DFT results

compound; system; functional; remark; Arrhenius activation energy for desorption of the gaseous product at 250 °C [eV]; log10[k_des(product) (s⁻¹)] at 250 °C
amorphous SiO2 with 4.1 OH per nm²; "reaction O-H* + Ru(EtCp)2 → O-Ru(EtCp)* + EtCpH (Ru(EtCp)2 = bis(ethylcyclopentadienyl)ruthenium) at a full inhibitor layer of (tert-butyl)(dimethylamino)dimethylsilane (bound by SiMe2(tBu)(NMe2) + H* → SiC6H15* + C2H7N; 2.1 per nm²), less one molecule per cell,, 1.45 nm² cell, gas at 10 Pa"; transition-state theory on optB88-vdW//r2SCAN+rVV10; "not checked against measurements; one patch of a glass that a learned potential made; the slab has a lower form; with estimated vibrations"; 1.06; 10.3
a-HfO2 (6.7 OH/nm²); "reaction O-H* + Y(MeCp)3 → O-Y(MeCp)2* + MeCpH (Y(MeCp)3 = tris(methylcyclopentadienyl)yttrium) at a full inhibitor layer of (dimethylamino)trimethylsilane (bound by SiMe3(NMe2) + H* → SiC3H9* + C2H7N; 2.5 per nm²), 10 Pa gas pressure, 1.19 nm² cell"; transition-state theory on optB88-vdW//r2SCAN+rVV10; "not checked against measurements; a surface atom is drawn up, over an unknown barrier; one patch of a glass that a learned potential made; with estimated vibrations"; 0.72; 10.2